DFT results

r²SCAN+rVV10 predicts that the reaction Ga-O-H* + Ti(OMe)4 → Ga-O-Ti(OMe)3* + MeOH (next cycle's ligand exchange; following O-H* + GaMe3 → O-GaMe2* + CH4 and then O-GaMe2* + H2O → O-GaMe(OH)* + CH4 and then O-GaMe(OH)* + H2O → O-Ga(OH)2* + CH4; the grafted Ga is bonded to one O and one OH of the surface) on α-cristobalite SiO2(101) with 4.9 single silanols per nm² (1.63 nm² cell) (remark: not checked against measurements; includes a rearrangement of the surface; other bonds change too; the reference surface relaxed to a lower form; the starting fragment isn't quite the equation's) has an adsorption energy before reaction (negative if bound) of -1.64 eV.
r²SCAN+rVV10 predicts that the etch step (*Ge)SiH2Cl + HCl(g) → *GeH + SiH2Cl2(g) (HCl breaking the last Si-Ge back bond) on H-terminated Ge(111) (one H per surface Ge atom) (in-plane cell area of 1.25 nm²) (remark: not checked against measurements) has an adsorption energy before reaction (negative if bound) of -0.21 eV, a reaction energy (from the separated reactants to the separated products) of -0.51 eV, a reaction energy (from the separated reactants to the adsorbed products, before desorption) of -0.73 eV and a desorption energy of the gaseous product of 0.22 eV.